{"formula": "amorphous HfO2 with 6.7 OH per nm²", "case": "reaction C4H10O3P* + H2O → BuPO3H2 + OH* at a full inhibitor layer of butylphosphonic acid (bound by BuPO3H2 + OH* → PC4H10O3* + H2O; 3.3 per nm²), 1.19 nm² cell, gas at 10 Pa", "xc": "transition-state theory on optB88-vdW//r²SCAN+rVV10", "remark": "r2SCAN+rVV10 missed its lab check on layers' densities and losses; includes a rearrangement of the surface; one patch of a glass that a learned potential made; the loss may only thin the layer; the saddle may be that of another motion", "log10(r_net / s⁻¹) per site at 150 °C, competing reactions neglected": -17.2, "log10(r_net / s⁻¹) per site at 250 °C, competing reactions neglected": -12.1, "log10(r_net / s⁻¹) per site at 350 °C, competing reactions neglected": -8.7, "log10(r_net / s⁻¹) per site at 450 °C, competing reactions neglected": -6.2}
{"formula": "amorphous SiO2 with 4.1 OH per nm²", "case": "reaction [C4H10O3P]* + Mo(CO)6 → [C4H10O3P]Mo(CO)5* + CO at a full inhibitor layer of butylphosphonic acid (bound by BuPO3H2 + OH* → PC4H10O3* + H2O; 3.4 per nm²), 1.45 nm² cell, gas at 10 Pa", "xc": "transition-state theory on HSE06-D3(BJ)//r²SCAN+rVV10", "remark": "not checked against measurements; an unconfirmed saddle; one patch of a glass that a learned potential made; the separated products may be too high; the slab has a lower form; with estimated vibrations", "log10(r_net / s⁻¹) per site at 150 °C, competing reactions neglected": -8.6, "log10(r_net / s⁻¹) per site at 250 °C, competing reactions neglected": -6.9, "log10(r_net / s⁻¹) per site at 350 °C, competing reactions neglected": -5.7}